Calculated properties

Compound; Case; Functional; Remark; Quadrupole coupling C_Q of ⁶⁷Zn [MHz]; Field-gradient asymmetry η
low-density a-InGaZnO4 (ρ = 5.24 g/cm³); "Zn atom (bonded to 4 O; to 5 O without the defect; 2.26 Å from the defect) at an O vacancy (charge +2; the missing O was bonded to 2 In and 2 Zn; nearest metals Zn at 2.3 Å, Zn at 3.1 Å, In at 3.1 Å and In at 3.2 Å)"; r2SCAN; "such values missed their lab check; a learned potential made the glass"; 29.0; 0.39